## Sr2Ag (C2/m)
r²SCAN results
elastic Debye temperature: 153.8 K

## Ba4Ag2N (P21/m)
GGA-PBEsol results
elastic Debye temperature: 109.0 K